DFT results

## Au3Ni (No. 123), Ag_{Au} (next to 12 Au), 1 out of 24
DFT-LDA results
remark: doubtful: it includes the strain energy of another functional's geometry
energy of substitution: -0.16 eV

## (100) AuScBa surface (No. 129), 14.5 Å slab
MACE-MPA-0 (machine-learned potential) results
surface energy σ: 0.54 J m-2

## Zn4CdMgS6 (No. 146), neutral V_{Cd}, 48-site supercell
MGGAC results
calculated largest Eg near the Fermi energy: 3.110 eV
calculated HOMO-LUMO gap: 0.000 eV

## (110) Sc4Y surface (No. 87), 15.5 Å slab
DFT-LDA results
vacuum work function: 3.22 eV

## WCo3Ni4 (I4/mmm)
r2SCAN+rVV10 results
density of states N(E) averaged over approximately EF ± 0.4 eV: 0.795 states/eV per atom
near-EF spin polarization: -42.80 %
largest on-site spin moment: 2.080 μB

## AuKBr3 (No. 12)
DFT (PBEsol) results
remark: doubtful
mh* (harmonic average over directions): 0.378 m0

## (110) AlZnCuNi surface (No. 99), 4.1 Å slab
HSE06 hybrid DFT results
calculated bandgap: 0.00 eV

## NiY6I10 (No. 2)
mBEEF results
calculated largest Eg near the Fermi energy: 0.763 eV
calculated HOMO-LUMO gap: 0.763 eV

## Cu2ZrSi2 (No. 139)
HSE06 hybrid DFT results
density of states N(E) averaged over approximately EF ± 0.2 eV: 0.206 states/eV per atom

## La4PoTe3 (Pm-3m), Sn substituting for Po, 1 in 4
r2SCAN meta-GGA results
remark: doubtful
energy of substitution: 0.58 eV

## Ga4Pt5Ba2 (No. 69), neutral V_{Pt} (site 1 of 3), 33-site supercell
HSE06 hybrid DFT results
density of states N(E) averaged over approximately EF ± 0.4 eV: 0.338 states/eV per atom

## β-zinc diphosphide (No. 14)
rVV10 results
calculated largest Eg near the Fermi energy: 0.726 eV
calculated HOMO-LUMO gap: 0.726 eV
lab value: band gap 1.6 eV (black modification (type 2), single crystal, 2 K, from D exciton series, E perpendicular to c)

## ordered ZnSn0.5Ge0.5As2 (No. 82)
r2SCAN meta-GGA results
cell length a: 5.766 Å
lattice parameter c: 11.49 Å

## InV2 (No. 139)
PET-OMAD-S (machine-learned potential) results
B0: 137 GPa

## HfTi3Al2 (P-3m1), Nb substituting for Hf, 1 in 6
N12 results
remark: doubtful: it includes the strain energy of another functional's geometry
energy of substitution: 0.10 eV

## ZnRhHf2, (110) slab, ca. 9 Å thick, outermost rhodium exchanged for gold
r2SCAN meta-GGA results
density of states N(E) averaged over approximately EF ± 0.2 eV: 0.921 states/eV per atom

## Sc2K2As2O (No. 139), Sr_{K}, 1 out of 10
r2SCAN+D3(BJ) results
energy of substitution: -1.22 eV

## AuPtMg2Ba (No. 42)
MACE-MPA-0 (machine-learned potential) results
cell volume per atom: 24.6 Å^3/atom

## (11-20) InCdTlBr6 surface (No. 149), 10.5 Å slab
HSE06 hybrid DFT results
calculated minimum direct energy gap: 3.977 eV

## Zn4Mg5 (No. 139)
BEEF-vdW results
density of states N(E) averaged over approximately EF ± 0.4 eV: 0.353 states/eV per atom

## AlYGeO5 (No. 55), Sb_{Ge}, 1 out of 4
AM05 results
M_tot per cell: 1 μB
largest on-site spin moment: 0.244 μB

## ScBiSb2Se6 (Cm), sheet, 1 layer
SG4 results
remark: doubtful
electron affinity: 4.38 eV

## (110) AlZnPtRu surface (No. 216), 12.7 Å slab
HSE06 hybrid DFT results
calculated bandgap: 0.00 eV

## Ni5V (No. 12)
SevenNet-0 (machine-learned potential) results
cell volume per atom: 10.9 Å^3/atom

## Ag6LaSr2, (10-10) slab, film thickness ca. 14 Å, Miller–Bravais indices {11-20} in the underlying hexagonal lattice
vdW-DF3-opt1 results
density of states N(E) averaged over approximately EF ± 0.2 eV: 0.535 states/eV per atom

## InNiIrSc (No. 216), neutral V_{Ni}, relative to the pure elements, supercell of 32 atoms
optB88-vdW results
remark: doubtful: it includes the strain energy of another functional's geometry
energy of formation: 0.27 eV

## InAlSe2 (C2/c)
r2SCAN+rVV10 results
heat of formation: -0.79 eV/atom

## Cu2RhMg (No. 123), neutral H_{i}, 32-site supercell
DFT-LDA results
density of states N(E) averaged over approximately EF ± 0.4 eV: 0.465 states/eV per atom

## Ir3CoRh4Mn4Si4 (No. 215)
HSE06 hybrid DFT results
magnetic moment per atom: 1.26 μB/atom

## (100) UPS surface (No. 129), 5.6 Å slab
PBEsol+D4 results
density of states N(E) averaged over approximately EF ± 0.2 eV: 1.877 states/eV per atom
near-EF spin polarization: 82.37 %
largest on-site spin moment: 1.767 μB

## (010) Ti3Zr2Ge4 surface (No. 14), 10.3 Å slab
r2SCAN+D3(BJ)-ATM results
vacuum work function: 3.31 eV

## Mg4Au2Sn (R-3m), neutral Mg-on-Au antisite, 28-atom cell
r2SCAN+SOC results
density of states N(E) averaged over approximately EF ± 0.4 eV: 0.306 states/eV per atom